DFT results

## trigonal Cu<sub>4</sub>InGa<sub>3</sub>O<sub>8</sub> [P-3m1, no. 164], biaxially strained by +1.5% in the (0001) plane
SevenNet-l3i5 (machine-learned potential) results
E(ε) − E(0): 3.690 meV atom⁻¹
average in-plane normal stress (+ tensile, − compressive): 3.198 GPa

## Sn4S7Se [Cm], -2% uniaxial strain along [001]
PBE+D3(BJ) results
E(ε) − E(0): 3.310 meV atom⁻¹
uniaxial stress (+ tensile, − compressive): -2.285 GPa

## orthorhombic Sn<sub>2</sub>ZrTiO<sub>6</sub> [Pmm2, no. 25], +3% [001] uniaxial strain
MACE-MPA-0 (machine-learned potential) results
E(ε) − E(0): 1.218 meV atom⁻¹
uniaxial stress (+ tensile, − compressive): 0.898 GPa

## trigonal Ag<sub>2</sub>CuIn [P3m1, no. 156], +1.5% biaxial strain in (0001), no Poisson relaxation
GGA-PBEsol results
E(ε) − E(0): 4.278 meV atom⁻¹
average in-plane normal stress (+ tensile, − compressive): 2.890 GPa